Calculated properties

When a cluster of 5 Al atoms on α-cristobalite SiO$_2$(101) terminated by 2.4 OSi(CH3)3 and 2.4 OH groups per square nanometer (lowest flat-lying form) is calculated with r²SCAN+rVV10 (remark: the flat form isn't level), the d$_{min}$(Al-Al) in the cluster is 2.49 Å, the shortest distance to a surface H atom is 3.21 Å, the net spin magnetisation of the cluster by Hirshfeld partitioning is 1.1 Bohr magnetons and the adhesion energy relative to the free cluster frozen in its supported geometry (positive = bound) is 0.41 eV.